We ran DFT (r2SCAN) on ordered Ge₀.₅Si₀.₅(0001) (P-3m1, #164) and found that its surface energy σ is 1.3 J/m2.
We ran DFT (r2SCAN) on ordered ZnSe₀.₈₇₅S₀.₁₂₅(100) (F-43m, #216) and found that its surface energy σ is 0.6 J/m2.